Computed values

PET-OMAD-S (machine-learned potential) gives lanthanum on the calcium site in CaAu2Al (P63/mmc) (1 in 8) a substitution energy of -0.25 eV.